Computed values

silicon-doped InSb (F-43m) with a dopant concentration of 4.5×10²⁰ atoms/cm³ (3.12% of the indium replaced), periodic array of neutral dopants, at the undoped r2SCAN+rVV10 lattice, no spin-orbit coupling; HSE06 on r²SCAN geometries (remark: not checked against measurements); rigid-band Fermi level above the CBM of the pristine host at the same electron density: 0.979 eV; electronic density of states at EF from the undoped band structure, rigidly filled with the same number of conduction electrons: 2.5e+21 per eV per cm³
bulk BP (F-43m) in which Si substitutes for 3.12% of the B (N_Si = 1.3×10²¹ cm⁻³), periodic array of neutral dopants, at the undoped r2SCAN lattice, no spin-orbit coupling; HSE06 on r²SCAN geometries (remark: not checked against measurements); rigid-band Fermi level above the CBM of the pristine host at the same electron density: 0.310 eV; electronic density of states at EF from the undoped band structure, rigidly filled with the same number of conduction electrons: 6.9e+21 per eV per cm³
crystalline InGaZnO4 (R3m) at a substitutional P doping level of 1.4×10²¹/cm³ (Ga-site fraction 11.1%), crystal with Ga and Zn in separate layers, periodic array of neutral dopants, at the undoped r2SCAN lattice, site symmetry m, no spin-orbit coupling; r²SCAN (remark: not checked against measurements; another form is close in energy, and other methods may prefer it); penetration of the Fermi level into the conduction band: 1.867 eV
rutile GeO2 (P42/mnm) with Sb/(Sb+Ge) = 4.17% (1.5×10²¹ cm⁻³), periodic array of neutral dopants, at the undoped r2SCAN lattice, no spin-orbit coupling; r²SCAN (remark: not checked against measurements); rigid-band Fermi level above the CBM of the pristine host at the same electron density: 1.286 eV; electronic density of states at EF from the undoped band structure, rigidly filled with the same number of conduction electrons: 2.3e+21 per eV per cm³
BP (F-43m) with Sn on 1.56% of the B sites (6.7×10²⁰ cm⁻³), periodic array of neutral dopants, at the undoped r2SCAN lattice, no spin-orbit coupling; HSE06 on r²SCAN geometries (remark: not checked against measurements); penetration of the Fermi level into the conduction band: 0.178 eV
heavily Bi-doped Si3Ge (P-4m2) with 1.04% substitution on the Si sublattice (3.8×10²⁰ cm⁻³), ordered alloy, periodic array of neutral dopants, site beside 2 Si and 2 Ge, at the undoped r2SCAN lattice, site symmetry mm2, no spin-orbit coupling; r²SCAN (remark: not checked against measurements; another form is close in energy, and other methods may prefer it; the sampled k-points may miss some valleys); penetration of the Fermi level into the conduction band: 0.284 eV
InN (P63mc) at a doping level of 2.0×10²¹ cm⁻³ (6.25% substitution of In by C), periodic array of neutral dopants, at the undoped r2SCAN lattice, site symmetry m, no spin-orbit coupling; TASK on r²SCAN geometries (remark: not checked against measurements; the host is distorted throughout the cell); Fermi level position above the CBM (pristine host, same electron density, compensating jellium): 2.095 eV
selenium-doped BP (F-43m) with a dopant concentration of 6.7×10²⁰ atoms/cm³ (1.56% of the phosphorus replaced), periodic array of neutral dopants, at the undoped r2SCAN lattice, no spin-orbit coupling; TASK on r²SCAN geometries (remark: not checked against measurements); Fermi level position above the CBM (pristine host, same electron density, compensating jellium): 0.199 eV
cubic SrTiO3 (Pm-3m) with Ta on 12.5% of the Ti sites (2.1×10²¹ cm⁻³), periodic array of neutral dopants, at the undoped r2SCAN lattice, no spin-orbit coupling; r²SCAN (remark: not checked against measurements; forms that distort the whole host were lower); rigid-band Fermi level above the CBM of the pristine host at the same electron density: 0.220 eV; electronic density of states at EF from the undoped band structure, rigidly filled with the same number of conduction electrons: 1.6e+22 per eV per cm³
BP (F-43m) with C on 1.56% of the B sites (6.7×10²⁰ cm⁻³), periodic array of neutral dopants, at the undoped r2SCAN lattice, no spin-orbit coupling; r²SCAN (remark: not checked against measurements); Fermi level position above the CBM (pristine host, same electron density, compensating jellium): 0.193 eV
cubic SrTiO3 (Pm-3m) containing 6.2×10²⁰ cm⁻³ substitutional W on Ti sites (3.7% site fraction), periodic array of neutral dopants, at the undoped r2SCAN lattice, no spin-orbit coupling; LAK on r²SCAN geometries (remark: not checked against measurements); rigid-band Fermi level above the CBM of the pristine host at the same electron density: 0.161 eV; electronic density of states at EF from the undoped band structure, rigidly filled with the same number of conduction electrons: 1.5e+22 per eV per cm³
cubic ZnS (F-43m) containing 8.0×10²⁰ cm⁻³ substitutional I on S sites (3.12% site fraction), periodic array of neutral dopants, at the undoped r2SCAN lattice, no spin-orbit coupling; HSE06 on r²SCAN geometries (remark: not checked against measurements; the sampled k-points may miss some valleys); Fermi level position above the CBM (pristine host, same electron density, compensating jellium): 1.058 eV
bulk AlSb (F-43m) in which Te substitutes for 6.25% of the Sb (N_Te = 1.1×10²¹ cm⁻³), periodic array of neutral dopants, at the undoped r2SCAN+rVV10 lattice, no spin-orbit coupling; HSE06 on r²SCAN geometries (remark: not checked against measurements; the sampled k-points may miss some valleys); penetration of the Fermi level into the conduction band: 0.274 eV
Sb-doped MgZnO2 (Pmc2₁) with 3.12% of the Zn sites replaced by Sb (6.6×10²⁰ cm⁻³), ordered alloy, periodic array of neutral dopants, at the undoped r2SCAN lattice, site symmetry m, no spin-orbit coupling; LAK on r²SCAN geometries (remark: not checked against measurements; another form is close in energy, and other methods may prefer it); Fermi level position above the CBM (pristine host, same electron density, compensating jellium): 0.741 eV
Mo-site-doped 2H-MoSe2 (P63/mmc) with an atomic ratio Re/(Mo + Re) of 4.17% (6.7×10²⁰ cm⁻³), bulk layered crystal, periodic array of neutral dopants, at the undoped r2SCAN+rVV10 lattice, no spin-orbit coupling; LAK on r²SCAN+rVV10 geometries (remark: not checked against measurements); rigid-band Fermi level above the CBM of the pristine host at the same electron density: 0.130 eV; electronic density of states at EF from the undoped band structure, rigidly filled with the same number of conduction electrons: 8.2e+21 per eV per cm³
ZnS in the cubic F-43m structure with 6.25% of the Zn atoms replaced by Al (1.6×10²¹ cm⁻³), periodic array of neutral dopants, at the undoped r2SCAN lattice, no spin-orbit coupling; LAK on r²SCAN geometries (remark: not checked against measurements); rigid-band Fermi level above the CBM of the pristine host at the same electron density: 1.079 eV; electronic density of states at EF from the undoped band structure, rigidly filled with the same number of conduction electrons: 8.2e+21 per eV per cm³